formula	system	functional	remark	bond length O-H [Å]	bond length O-Ga [Å]	bond length O-Zr (to the adsorbate) [Å]	hydrogen-bond length from H to its acceptor (accepted from O) [Å]
hydroxylated β-Ga2O3(010), with 5.8 terminal OH and 5.8 bridging OH per nm²	surface O atom (bonded to H and Ga, and to Zr of the adsorbate; accepting an H bond from O; 0.5 Å below the adsorbate-free surface's top heavy atom) beside the adsorbed product of the step O-H* + ZrCp(NMe2)3 → O-Zr(C5H5)(NMe2)2* + HNMe2, coverage 0.73 per nm²	r2SCAN+rVV10	the product may have lower forms	0.96	2.05	2.29	1.43